First-principles data

According to r2SCAN, CuAl$_{5}$Se$_{8}$ (copper aluminum selenide) (C2) (at 600 K) has an a-axis lattice thermal conductivity of 2.8 W/m-K, a LTC along the b-axis of 3.1 W/m-K and a LTC along the c-axis of 2.8 W/m-K.

At the r²SCAN+U level, CaCoFeF$_{6}$ (calcium cobalt iron fluoride) (P4$_{2}$nm) (at 300 K) shows an a-axis lattice thermal conductivity of 3.0 W/m-K, a LTC along the b-axis of 3.0 W/m-K and a LTC along the c-axis of 4.0 W/m-K.

According to r²SCAN+rVV10, PdS2 (C2/m) (at 600 K) has a lattice thermal conductivity (k$_{L}$) of 7.3 W/m-K, an isotopically pure κ$_{ph}$ of 7.4 W/m-K, a κ$_{ph}$ with boundary scattering for 100 nm grains of 5.8 W/m-K, a lattice thermal diffusivity of 3.4 mm²/s, a C$_{V}$ per unit volume of 2.13 MJ/(m³ K) and an anharmonic phonon linewidth as a percentage of phonon frequency (weighted by heat capacity) of 2.5.

At the r²SCAN+rVV10 level, Ga$_{2}$Se$_{2}$S (Imm2) (at 600 K) shows an a-axis lattice thermal conductivity of 7.0 W/m-K, a LTC along the b-axis of 3.4 W/m-K and a LTC along the c-axis of 3.0 W/m-K.

According to r2SCAN, Nd2O2Se (P-3m1) (at 600 K) has an a-axis lattice thermal conductivity of 6.9 W/m-K, a LTC along the b-axis of 6.9 W/m-K and a LTC along the c-axis of 4.7 W/m-K.

According to r2SCAN, Rb$_{4}$MgF$_{6}$ (rubidium magnesium fluoride) (R$\bar{3}$c) (at 300 K) has an a-axis lattice thermal conductivity of 0.87 W/m-K, a LTC along the b-axis of 0.87 W/m-K and a LTC along the c-axis of 1.1 W/m-K.

At the r2SCAN level, Ba$_{3}$CaSn$_{2}$ intermetallic (Ibam) (at 300 K) shows a lattice thermal conductivity (k$_{L}$) of 0.96 W/m-K, an isotopically pure κ$_{ph}$ of 0.97 W/m-K, a κ$_{ph}$ with boundary scattering for 100 nm grains of 0.72 W/m-K, a lattice thermal diffusivity of 1.0 mm²/s, a C$_{V}$ per unit volume of 0.95 MJ/(m³ K) and an anharmonic phonon linewidth as a percentage of phonon frequency (weighted by heat capacity) of 2.7.

At the r²SCAN+U level, Ba$_{4}$CoNbO$_{8}$ (barium cobalt niobium oxide) (Cmmm) (at 600 K) shows a lattice thermal conductivity (k$_{L}$) of 2.2 W/m-K, an isotopically pure κ$_{ph}$ of 2.2 W/m-K, a κ$_{ph}$ with boundary scattering for 100 nm grains of 1.8 W/m-K, a lattice thermal diffusivity of 0.89 mm²/s, a C$_{V}$ per unit volume of 2.50 MJ/(m³ K) and an anharmonic phonon linewidth as a percentage of phonon frequency (weighted by heat capacity) of 6.4.

According to r2SCAN, VSe (P63/mmc) (at 300 K) has a lattice thermal conductivity (k$_{L}$) of 18 W/m-K, an isotopically pure κ$_{ph}$ of 19 W/m-K, a κ$_{ph}$ with boundary scattering for 100 nm grains of 13 W/m-K, a lattice thermal diffusivity of 8.6 mm²/s, a C$_{V}$ per unit volume of 2.11 MJ/(m³ K) and an anharmonic phonon linewidth as a percentage of phonon frequency (weighted by heat capacity) of 0.63.

At the r2SCAN level, Cd3(BO3)2 (Pnnm) (at 300 K) shows an a-axis lattice thermal conductivity of 3.6 W/m-K, a LTC along the b-axis of 3.7 W/m-K and a LTC along the c-axis of 3.1 W/m-K.

According to r2SCAN, PbBiO(PO$_{4}$) (P$\bar{1}$) (at 300 K) has a lattice thermal conductivity (k$_{L}$) of 1.3 W/m-K, an isotopically pure κ$_{ph}$ of 1.3 W/m-K, a κ$_{ph}$ with boundary scattering for 100 nm grains of 1.1 W/m-K, a lattice thermal diffusivity of 0.66 mm²/s, a C$_{V}$ per unit volume of 2.02 MJ/(m³ K) and an anharmonic phonon linewidth as a percentage of phonon frequency (weighted by heat capacity) of 5.6.

At the r2SCAN level, HoIrGe$_{2}$ (holmium iridium germanide) (Immm) (at 300 K) (remark: metallic, and in good metals electrons carry most of the heat; the lattice part leaves out scattering by electrons, so may be too high) shows an a-axis lattice thermal conductivity of 5.2 W/m-K, a LTC along the b-axis of 5.5 W/m-K and a LTC along the c-axis of 3.2 W/m-K.